DFT (r2SCAN) gives amorphous 72.2ZnO·11.1In2O3·16.7SnO2 (remark: a learned potential made the glass) an ε_s of 14.4.